{"formula": "Y4AsSe3", "sg": "Cmmm", "case": "I substituting for Se (site 1 of 2), 1 in 12", "xc": "HSE06 hybrid DFT", "remark": "doubtful: it includes the strain energy of another functional's geometry", "substitution energy E_sub [eV]": 2.6}
{"formula": "Na₄RuH₆", "sg": "R3̄c", "case": "substitutional Ir on the Ru site (IrRu), 1 out of 4", "xc": "r2SCAN meta-GGA", "substitution energy E_sub [eV]": 0.4}
{"formula": "2H-tungsten(IV) telluride", "case": "substitutional Pt on the W site (PtW), 1 out of 8", "xc": "DFT (PBEsol)", "remark": "doubtful: it includes the strain energy of another functional's geometry", "substitution energy E_sub [eV]": 0.9}
{"formula": "Ga3AlP2Sb2", "sg": "Cmm2", "case": "Sn substituting for Ga (site 2 of 2), 1 in 12", "xc": "HSE06 hybrid DFT", "remark": "doubtful: it includes the strain energy of another functional's geometry", "substitution energy E_sub [eV]": 1.6}
{"formula": "Sc₂InAl₃N₆", "sg": "P3̄m1", "case": "substitutional Ge on the Al site (GeAl) (site 2 of 2), 1 out of 12", "xc": "HSE06 hybrid DFT", "remark": "doubtful: it includes the strain energy of another functional's geometry", "substitution energy E_sub [eV]": 4.3}
{"formula": "TiIrSi", "sg": "P31m", "case": "substitutional Mn on the Ti site (MnTi), 1 out of 9", "xc": "PET-OMat-S (machine-learned potential)", "substitution energy E_sub [eV]": 1.4}
{"formula": "H3Sn2PCO3Cl2", "sg": "P-1", "case": "As substituting for P, 1 in 4", "xc": "HSE06 hybrid DFT", "remark": "doubtful: it includes the strain energy of another functional's geometry", "substitution energy E_sub [eV]": 3.4}
{"formula": "LiNi₂P₂", "sg": "I4/mmm", "case": "substitutional Mg on the Li site (MgLi), 1 out of 5", "xc": "mBEEF", "remark": "doubtful: it includes the strain energy of another functional's geometry", "substitution energy E_sub [eV]": 0.2}
{"formula": "Ca₂IrPt₃Al₄", "sg": "C222", "case": "substitutional Sn on the Al site (SnAl) (site 1 of 3), 1 out of 12", "xc": "r²SCAN+SOC", "remark": "doubtful: it includes the strain energy of another functional's geometry", "substitution energy E_sub [eV]": 0.9}
{"formula": "Ta₃B₄", "sg": "Immm", "case": "substitutional Cl on the B site (ClB) (9-fold site), 1 out of 20", "xc": "SevenNet-l3i5 (machine-learned potential)", "substitution energy E_sub [eV]": 4.1}
{"formula": "titanium", "sg": "Fm3̄m", "case": "substitutional Mn (MnTi), 1 out of 27", "xc": "MACE-MPA-0 (machine-learned potential)", "substitution energy E_sub [eV]": 0.3}
{"formula": "wurtzite ZnTe", "sg": "P63mc", "case": "Fe substituting for Zn, 1 in 18", "xc": "MACE-MPA-0 (machine-learned potential)", "substitution energy E_sub [eV]": 1.6}